First-principles data

Compound	Space group	Functional	Calculated band-gap energy [eV]
RuLa3	Pnma, no. 62	DFT-PBE	0.00
MnNiSrO4	P21/m, no. 11	DFT-r2SCAN	1.30
Cs2Rb3Li2F7	I4/mmm	DFT-HSE06	7.53
aragonite-type barium carbonate	-	G0W0 with spin-orbit coupling	7.77
Sc2YLaO6	Pmc21, no. 26	DFT-PBE	4.16
Nb2CBi2	P-3m1, no. 164	DFT-r2SCAN	0.00
Ba2PbHfO6	R32	DFT-HSE06	2.72
MgLuTlS3	P21/m, no. 11	DFT-HSE06	2.10